monoclinic Ag2CO3 [P2_1/m] by r2SCAN → r2SCAN high-frequency relative permittivity 4.23
monoclinic In10Si2O19 [Pm] by r2SCAN → r2SCAN high-frequency relative permittivity 3.66
monoclinic InGaAl2O6 [Cm] by r2SCAN → r2SCAN high-frequency relative permittivity 3.43
hexagonal Zn2Ti3O8 [P6_3mc] by r2SCAN → r2SCAN high-frequency relative permittivity 5.25